Simulation summary

* C14 HfAl$_2$ (P6$_3$/mmc, No. 194), r2SCAN-optimized geometry: r²SCAN + spin-orbit coupling + Boltzmann transport with a constant relaxation time (remark: the same calculation in r2SCAN missed its lab check on Hall coefficients for a constant mean free path; a component's sign depends on the scattering that is assumed) ordinary Hall effect (OHE) coefficient in a weak a-axis magnetic field at 295 K (negative for electrons) 24.1 ×10⁻¹⁰ m³/C, low-field ordinary Hall coeff. (295 K, B ∥ c, n-type negative) 2.14 ×10⁻¹⁰ m³/C, orientationally averaged weak-field ordinary Hall coefficient at 295 K 16.8 ×10⁻¹⁰ m³/C
* Pd3Bi2S2 (I213), r2SCAN structure: r²SCAN + spin-orbit coupling + Boltzmann transport with a constant relaxation time (remark: the same calculation in r2SCAN missed its lab check on Hall coefficients for a constant mean free path) low-field Hall coefficient R$_0$ at T = 295 K 11.2 ×10⁻¹⁰ m³/C
* orthorhombic Rh$_5$Si$_3$ (Pbam, No. 55), r2SCAN-optimized geometry with lattice parameters c < a < b: r²SCAN + spin-orbit coupling + Boltzmann transport with a constant mean free path (remark: the same calculation in r2SCAN missed its lab check) ordinary Hall effect (OHE) coefficient in a weak a-axis magnetic field at 295 K (negative for electrons) 4.77 ×10⁻¹⁰ m³/C, 295 K ordinary Hall coeff. (low field, B along b, − for electrons, + for holes) 2.70 ×10⁻¹⁰ m³/C, low-field ordinary Hall coeff. (295 K, B ∥ c, n-type negative) -0.423 ×10⁻¹⁰ m³/C, orientationally averaged weak-field ordinary Hall coefficient at 295 K 2.35 ×10⁻¹⁰ m³/C
* L12 Al3Lu (Pm-3m), r2SCAN structure: r²SCAN + spin-orbit coupling + Boltzmann transport with a constant relaxation time (remark: the same calculation in r2SCAN missed its lab check on Hall coefficients for a constant mean free path) low-field Hall coefficient R$_0$ at T = 295 K -2.61 ×10⁻¹⁰ m³/C
* rammelsbergite (NiAs2) (Pnnm), r2SCAN structure, axes c < a < b: LAK + Boltzmann transport with a constant mean free path (remark: the same calculation in r2SCAN missed its lab check; the mean Hall coefficient's sign depends on the scattering that is assumed) ordinary Hall effect (OHE) coefficient in a weak a-axis magnetic field at 295 K (negative for electrons) -1.30 ×10⁻¹⁰ m³/C, 295 K ordinary Hall coeff. (low field, B along b, − for electrons, + for holes) -0.746 ×10⁻¹⁰ m³/C, low-field ordinary Hall coeff. (295 K, B ∥ c, n-type negative) -7.88 ×10⁻¹⁰ m³/C, orientationally averaged weak-field ordinary Hall coefficient at 295 K -3.31 ×10⁻¹⁰ m³/C
* hexagonal Pt$_2$B (P6$_3$/mmc, No. 194), r2SCAN-optimized geometry: r²SCAN + spin-orbit coupling + Boltzmann transport with a constant mean free path (remark: the same calculation in r2SCAN missed its lab check; the lattice has imaginary phonons at 295 K in one or more functionals) ordinary Hall effect (OHE) coefficient in a weak a-axis magnetic field at 295 K (negative for electrons) 1.79 ×10⁻¹⁰ m³/C, low-field ordinary Hall coeff. (295 K, B ∥ c, n-type negative) 0.416 ×10⁻¹⁰ m³/C, orientationally averaged weak-field ordinary Hall coefficient at 295 K 1.33 ×10⁻¹⁰ m³/C
* tetragonal LaIrAs (I4$_1$md, No. 109), r2SCAN-optimized geometry: PBEsol + Boltzmann transport with a constant mean free path (remark: the same calculation in r2SCAN missed its lab check; a component's sign depends on the scattering that is assumed) ordinary Hall effect (OHE) coefficient in a weak a-axis magnetic field at 295 K (negative for electrons) 3.31 ×10⁻¹⁰ m³/C, low-field ordinary Hall coeff. (295 K, B ∥ c, n-type negative) 0.600 ×10⁻¹⁰ m³/C, orientationally averaged weak-field ordinary Hall coefficient at 295 K 2.40 ×10⁻¹⁰ m³/C
* hexagonal Lu$_5$In$_3$ (P6$_3$/mcm, No. 193), r2SCAN-optimized geometry: PBEsol + Boltzmann transport with a constant mean free path (remark: the same calculation in r2SCAN missed its lab check; a lower, magnetic state may exist; a component's sign depends on the scattering that is assumed) ordinary Hall effect (OHE) coefficient in a weak a-axis magnetic field at 295 K (negative for electrons) 4.18 ×10⁻¹⁰ m³/C, low-field ordinary Hall coeff. (295 K, B ∥ c, n-type negative) 1.01 ×10⁻¹⁰ m³/C, orientationally averaged weak-field ordinary Hall coefficient at 295 K 3.12 ×10⁻¹⁰ m³/C
* La3Ga (Pm-3m), r2SCAN structure: HSE06 + Boltzmann transport with a constant mean free path (remark: the same calculation in r2SCAN missed its lab check; the lattice has imaginary phonons at 295 K in one or more functionals) low-field Hall coefficient R$_0$ at T = 295 K -0.840 ×10⁻¹⁰ m³/C
* Ir2P (Fm-3m), r2SCAN structure: r²SCAN + spin-orbit coupling + Boltzmann transport with a constant mean free path (remark: the same calculation in r2SCAN missed its lab check; the lattice has imaginary phonons at 295 K in one or more functionals) low-field Hall coefficient R$_0$ at T = 295 K 2.33 ×10⁻¹⁰ m³/C
* ZrMoP (P-62m), r2SCAN structure: LAK + Boltzmann transport with a constant relaxation time (remark: the same calculation in r2SCAN missed its lab check on Hall coefficients for a constant mean free path; the mean Hall coefficient's sign depends on the scattering that is assumed; so anisotropic that a polycrystal's value can lie far from the mean) ordinary Hall effect (OHE) coefficient in a weak a-axis magnetic field at 295 K (negative for electrons) 0.583 ×10⁻¹⁰ m³/C, low-field ordinary Hall coeff. (295 K, B ∥ c, n-type negative) -8.47 ×10⁻¹⁰ m³/C, orientationally averaged weak-field ordinary Hall coefficient at 295 K -2.44 ×10⁻¹⁰ m³/C
* orthorhombic Rh$_2$Sb (Pnma, No. 62), structure optimized with r2SCAN, axes chosen so that c > a > b: HSE06 + Boltzmann transport with a constant relaxation time (remark: the same calculation in r2SCAN missed its lab check on Hall coefficients for a constant mean free path) ordinary Hall effect (OHE) coefficient in a weak a-axis magnetic field at 295 K (negative for electrons) -0.492 ×10⁻¹⁰ m³/C, 295 K ordinary Hall coeff. (low field, B along b, − for electrons, + for holes) 9.22 ×10⁻¹⁰ m³/C, low-field ordinary Hall coeff. (295 K, B ∥ c, n-type negative) 3.42 ×10⁻¹⁰ m³/C, orientationally averaged weak-field ordinary Hall coefficient at 295 K 4.05 ×10⁻¹⁰ m³/C
* orthorhombic TaNi$_2$Te$_2$ (Pnma, No. 62), structure optimized with r2SCAN, axes chosen so that c > a > b: HSE06 + Boltzmann transport with a constant mean free path (remark: the same calculation in r2SCAN missed its lab check; without dispersion, so weakly bound layers or chains may lie too far apart; the mean Hall coefficient's sign depends on the scattering that is assumed; so anisotropic that a polycrystal's value can lie far from the mean; numerically unsure, as it hardly conducts in one direction) ordinary Hall effect (OHE) coefficient in a weak a-axis magnetic field at 295 K (negative for electrons) 6.66 ×10⁻¹⁰ m³/C, 295 K ordinary Hall coeff. (low field, B along b, − for electrons, + for holes) -0.693 ×10⁻¹⁰ m³/C, low-field ordinary Hall coeff. (295 K, B ∥ c, n-type negative) 6.18 ×10⁻¹⁰ m³/C, orientationally averaged weak-field ordinary Hall coefficient at 295 K 4.05 ×10⁻¹⁰ m³/C
* orthorhombic Sc$_3$Ni$_4$Ge$_4$ (Immm, No. 71), relaxed using the r2SCAN functional, a the shortest axis and c the longest: PBEsol + Boltzmann transport with a constant mean free path (remark: the same calculation in r2SCAN missed its lab check) ordinary Hall effect (OHE) coefficient in a weak a-axis magnetic field at 295 K (negative for electrons) 1.13 ×10⁻¹⁰ m³/C, 295 K ordinary Hall coeff. (low field, B along b, − for electrons, + for holes) 1.59 ×10⁻¹⁰ m³/C, low-field ordinary Hall coeff. (295 K, B ∥ c, n-type negative) 0.689 ×10⁻¹⁰ m³/C, orientationally averaged weak-field ordinary Hall coefficient at 295 K 1.14 ×10⁻¹⁰ m³/C
* LuCuSb2 (P4/nmm), r2SCAN structure: HSE06 + Boltzmann transport with a constant mean free path (remark: the same calculation in r2SCAN missed its lab check; the mean Hall coefficient's sign depends on the scattering that is assumed; so anisotropic that a polycrystal's value can lie far from the mean) ordinary Hall effect (OHE) coefficient in a weak a-axis magnetic field at 295 K (negative for electrons) -0.740 ×10⁻¹⁰ m³/C, low-field ordinary Hall coeff. (295 K, B ∥ c, n-type negative) 1.83 ×10⁻¹⁰ m³/C, orientationally averaged weak-field ordinary Hall coefficient at 295 K 0.118 ×10⁻¹⁰ m³/C
* A15 Nb$_3$Te, r2SCAN-optimized geometry: r²SCAN + spin-orbit coupling + Boltzmann transport with a constant mean free path (remark: the same calculation in r2SCAN missed its lab check) low-field Hall coefficient R$_0$ at T = 295 K -2.87 ×10⁻¹⁰ m³/C
* orthorhombic Ca$_2$Pd$_2$Cd (Immm, No. 71), relaxed using the r2SCAN functional, a the shortest axis and c the longest: PBEsol + Boltzmann transport with a constant mean free path (remark: the same calculation in r2SCAN missed its lab check) ordinary Hall effect (OHE) coefficient in a weak a-axis magnetic field at 295 K (negative for electrons) 0.054 ×10⁻¹⁰ m³/C, 295 K ordinary Hall coeff. (low field, B along b, − for electrons, + for holes) 0.055 ×10⁻¹⁰ m³/C, low-field ordinary Hall coeff. (295 K, B ∥ c, n-type negative) -0.712 ×10⁻¹⁰ m³/C, orientationally averaged weak-field ordinary Hall coefficient at 295 K -0.201 ×10⁻¹⁰ m³/C
* hexagonal CaNi$_4$B (P6/mmm, No. 191), r2SCAN-optimized geometry: r²SCAN + Boltzmann transport with a constant relaxation time (remark: this method missed its lab check on Hall coefficients for a constant mean free path) ordinary Hall effect (OHE) coefficient in a weak a-axis magnetic field at 295 K (negative for electrons) -3.71 ×10⁻¹⁰ m³/C, low-field ordinary Hall coeff. (295 K, B ∥ c, n-type negative) 0.918 ×10⁻¹⁰ m³/C, orientationally averaged weak-field ordinary Hall coefficient at 295 K -2.17 ×10⁻¹⁰ m³/C
* Li2AuGa (F-43m), r2SCAN structure: r²SCAN + spin-orbit coupling + Boltzmann transport with a constant relaxation time (remark: the same calculation in r2SCAN missed its lab check on Hall coefficients for a constant mean free path) low-field Hall coefficient R$_0$ at T = 295 K 1.03 ×10⁻¹⁰ m³/C
* orthorhombic YRhSi (Pnma, No. 62), structure optimized with r2SCAN, axes chosen so that c > a > b: PBEsol + Boltzmann transport with a constant relaxation time (remark: the same calculation in r2SCAN missed its lab check on Hall coefficients for a constant mean free path) ordinary Hall effect (OHE) coefficient in a weak a-axis magnetic field at 295 K (negative for electrons) 0.918 ×10⁻¹⁰ m³/C, 295 K ordinary Hall coeff. (low field, B along b, − for electrons, + for holes) 1.62 ×10⁻¹⁰ m³/C, low-field ordinary Hall coeff. (295 K, B ∥ c, n-type negative) -3.21 ×10⁻¹⁰ m³/C, orientationally averaged weak-field ordinary Hall coefficient at 295 K -0.222 ×10⁻¹⁰ m³/C
* tetragonal HfCd (P4/nmm, No. 129): PBEsol + Boltzmann transport with electron-phonon scattering (remark: the same calculation in r2SCAN missed its lab check on Hall coefficients for a constant mean free path; may not be converged; the phonons aren't converged) ordinary Hall effect (OHE) coefficient in a weak a-axis magnetic field at 295 K (negative for electrons) 7.32 ×10⁻¹⁰ m³/C, low-field ordinary Hall coeff. (295 K, B ∥ c, n-type negative) 1.88 ×10⁻¹⁰ m³/C, orientationally averaged weak-field ordinary Hall coefficient at 295 K 5.51 ×10⁻¹⁰ m³/C, phonon-limited Hall mobility at 295 K from direction-averaged transport coefficients 22 cm²/(V s)
* orthorhombic Ba$_2$Cu$_3$P$_4$ (Ibam, No. 72), r2SCAN-optimized geometry with lattice parameters c < a < b: r²SCAN + spin-orbit coupling + Boltzmann transport with a constant relaxation time (remark: the same calculation in r2SCAN missed its lab check on Hall coefficients for a constant mean free path) ordinary Hall effect (OHE) coefficient in a weak a-axis magnetic field at 295 K (negative for electrons) 7.66 ×10⁻¹⁰ m³/C, 295 K ordinary Hall coeff. (low field, B along b, − for electrons, + for holes) 10.2 ×10⁻¹⁰ m³/C, low-field ordinary Hall coeff. (295 K, B ∥ c, n-type negative) 10.4 ×10⁻¹⁰ m³/C, orientationally averaged weak-field ordinary Hall coefficient at 295 K 9.41 ×10⁻¹⁰ m³/C
* hexagonal LaPdTl (P$\bar{6}$2m, No. 189), r2SCAN-optimized geometry: r²SCAN + Boltzmann transport with a constant relaxation time (remark: this method missed its lab check on Hall coefficients for a constant mean free path; so anisotropic that a polycrystal's value can lie far from the mean) ordinary Hall effect (OHE) coefficient in a weak a-axis magnetic field at 295 K (negative for electrons) 3.07 ×10⁻¹⁰ m³/C, low-field ordinary Hall coeff. (295 K, B ∥ c, n-type negative) 13.8 ×10⁻¹⁰ m³/C, orientationally averaged weak-field ordinary Hall coefficient at 295 K 6.65 ×10⁻¹⁰ m³/C
* orthorhombic LiCaGe$_2$ (Pnma, No. 62), structure optimized with r2SCAN, axes chosen so that c > a > b: PBEsol + Boltzmann transport with a constant mean free path (remark: the same calculation in r2SCAN missed its lab check; so anisotropic that a polycrystal's value can lie far from the mean) ordinary Hall effect (OHE) coefficient in a weak a-axis magnetic field at 295 K (negative for electrons) 4.38 ×10⁻¹⁰ m³/C, 295 K ordinary Hall coeff. (low field, B along b, − for electrons, + for holes) 10.2 ×10⁻¹⁰ m³/C, low-field ordinary Hall coeff. (295 K, B ∥ c, n-type negative) 6.75 ×10⁻¹⁰ m³/C, orientationally averaged weak-field ordinary Hall coefficient at 295 K 7.10 ×10⁻¹⁰ m³/C
* cubic AgTe$_3$ (Im$\bar{3}$m, No. 229), r2SCAN-optimized geometry: r²SCAN + Boltzmann transport with a constant relaxation time (remark: this method missed its lab check on Hall coefficients for a constant mean free path; without dispersion, so weakly bound layers or chains may lie too far apart; the lattice has imaginary phonons at 295 K in one or more functionals) low-field Hall coefficient R$_0$ at T = 295 K -1.81 ×10⁻¹⁰ m³/C
* rhombohedral SrAg$_4$Sb$_2$ (R$\bar{3}$m, No. 166), r2SCAN-optimized geometry: PBEsol + Boltzmann transport with a constant relaxation time (remark: the same calculation in r2SCAN missed its lab check on Hall coefficients for a constant mean free path; the mean Hall coefficient's sign depends on the scattering that is assumed) ordinary Hall effect (OHE) coefficient in a weak a-axis magnetic field at 295 K (negative for electrons) -15.9 ×10⁻¹⁰ m³/C, low-field ordinary Hall coeff. (295 K, B ∥ c, n-type negative) 24.3 ×10⁻¹⁰ m³/C, orientationally averaged weak-field ordinary Hall coefficient at 295 K -2.52 ×10⁻¹⁰ m³/C
* tetragonal ZnIr2B2 (I4/mmm), r2SCAN structure: LAK + Boltzmann transport with a constant relaxation time (remark: the same calculation in r2SCAN missed its lab check on Hall coefficients for a constant mean free path; so anisotropic that a polycrystal's value can lie far from the mean) ordinary Hall effect (OHE) coefficient in a weak a-axis magnetic field at 295 K (negative for electrons) 40.0 ×10⁻¹⁰ m³/C, low-field ordinary Hall coeff. (295 K, B ∥ c, n-type negative) -2.29 ×10⁻¹⁰ m³/C, orientationally averaged weak-field ordinary Hall coefficient at 295 K 25.9 ×10⁻¹⁰ m³/C
* orthorhombic HfGe$_2$ (Cmcm, No. 63), r2SCAN-optimized geometry with lattice parameters c < a < b: HSE06 + Boltzmann transport with a constant mean free path (remark: the same calculation in r2SCAN missed its lab check; so anisotropic that a polycrystal's value can lie far from the mean) ordinary Hall effect (OHE) coefficient in a weak a-axis magnetic field at 295 K (negative for electrons) -27.8 ×10⁻¹⁰ m³/C, 295 K ordinary Hall coeff. (low field, B along b, − for electrons, + for holes) -8.39 ×10⁻¹⁰ m³/C, low-field ordinary Hall coeff. (295 K, B ∥ c, n-type negative) -28.4 ×10⁻¹⁰ m³/C, orientationally averaged weak-field ordinary Hall coefficient at 295 K -21.5 ×10⁻¹⁰ m³/C
* SnNbS2 (P63/mmc), r2SCAN structure: PBEsol + Boltzmann transport with a constant mean free path (remark: the same calculation in r2SCAN missed its lab check; the mean Hall coefficient's sign depends on the scattering that is assumed; so anisotropic that a polycrystal's value can lie far from the mean) ordinary Hall effect (OHE) coefficient in a weak a-axis magnetic field at 295 K (negative for electrons) 0.927 ×10⁻¹⁰ m³/C, low-field ordinary Hall coeff. (295 K, B ∥ c, n-type negative) 0.824 ×10⁻¹⁰ m³/C, orientationally averaged weak-field ordinary Hall coefficient at 295 K 0.892 ×10⁻¹⁰ m³/C
* SrPdTl2 (Cmcm), r2SCAN structure, axes a < c < b: LAK + Boltzmann transport with a constant mean free path (remark: the same calculation in r2SCAN missed its lab check; a component's sign depends on the scattering that is assumed) ordinary Hall effect (OHE) coefficient in a weak a-axis magnetic field at 295 K (negative for electrons) -2.87 ×10⁻¹⁰ m³/C, 295 K ordinary Hall coeff. (low field, B along b, − for electrons, + for holes) -0.800 ×10⁻¹⁰ m³/C, low-field ordinary Hall coeff. (295 K, B ∥ c, n-type negative) -0.888 ×10⁻¹⁰ m³/C, orientationally averaged weak-field ordinary Hall coefficient at 295 K -1.52 ×10⁻¹⁰ m³/C
* Na2Tl (C2221), r2SCAN structure, axes a < c < b: LAK + Boltzmann transport with a constant relaxation time (remark: the same calculation in r2SCAN missed its lab check on Hall coefficients for a constant mean free path) ordinary Hall effect (OHE) coefficient in a weak a-axis magnetic field at 295 K (negative for electrons) -21.1 ×10⁻¹⁰ m³/C, 295 K ordinary Hall coeff. (low field, B along b, − for electrons, + for holes) -86.0 ×10⁻¹⁰ m³/C, low-field ordinary Hall coeff. (295 K, B ∥ c, n-type negative) -139 ×10⁻¹⁰ m³/C, orientationally averaged weak-field ordinary Hall coefficient at 295 K -82.2 ×10⁻¹⁰ m³/C
* hexagonal TiS (P$\bar{6}$m2, No. 187), r2SCAN-optimized geometry: LAK + Boltzmann transport with a constant relaxation time (remark: the same calculation in r2SCAN missed its lab check on Hall coefficients for a constant mean free path; a component's sign depends on the scattering that is assumed) ordinary Hall effect (OHE) coefficient in a weak a-axis magnetic field at 295 K (negative for electrons) 129 ×10⁻¹⁰ m³/C, low-field ordinary Hall coeff. (295 K, B ∥ c, n-type negative) 75.8 ×10⁻¹⁰ m³/C, orientationally averaged weak-field ordinary Hall coefficient at 295 K 111 ×10⁻¹⁰ m³/C